[r2SCAN] HfVCr [Imma]: magnetic moment per atom = 0.00 Bohr magnetons per atom
[r2SCAN] V2SiO4 [Fd-3m]: shear modulus = 105 GPa, E = 270 GPa
[r²SCAN+rVV10 with HSE06 band edges] SrN6(001)/monoclinic Ga2O3(100) stack: barrier height for holes going from the film to the substrate = 0.711 eV, barrier height for electrons going from the substrate to the film = 1.46 eV
[r²SCAN+rVV10] CaO(100) covered by Ag(111) (remark: this method failed a lab check: work of separation): ideal work of separation (W_sep) = 0.737 J/m2
[r2SCAN] Zr2TaNb2Al15 [I4/mmm]: magnetic moment per atom = 0.00 Bohr magnetons per atom
[r²SCAN+rVV10 with HSE06 band edges] Fm-3m Pt(111) on C2/c Nb2O5(100) (remark: this method failed a lab check: a barrier's change between two metals on one substrate): electron injection barrier = 0.814 eV, hole injection barrier = 3.29 eV
[r²SCAN+rVV10 with HSE06 band edges] P-6c2 BaTiSi3O9(0001) on P63/mmc MoSe2(0001): barrier height for holes going from the film to the substrate = -2.55 eV, barrier height for electrons going from the substrate to the film = 1.12 eV
[r2SCAN] ScAl7O12 [R-3]: ρ_calc = 3.98 g/cm^3, formation energy with respect to competing phases = 36 meV atom⁻¹, cohesive energy per atom = 6.50 eV/atom